Calculated properties

1. PtSnS₃Se (P3m1, No. 156), -2.4% biaxial strain in the (0001) plane, other dimensions held: HSE06 hybrid DFT computed minimum direct energy gap 2.124 eV
2. Cd₃SrF₈ (Pm3̄m, No. 221), at 8 GPa: DFT (PBE) computed minimum direct energy gap 3.712 eV
3. CaPbTe2 (P4/mmm), +2.4% biaxial strain in the (001) plane, other dimensions held: DFT (PBE) hole eff. mass (directional harmonic avg.) 0.185 m_e, strain energy 11.48 meV/atom, average in-plane normal stress (+ tensile, − compressive) 2.111 GPa
4. B₂NP (C2/m, No. 12): rev-vdW-DF2 volume 12.2 Å³/atom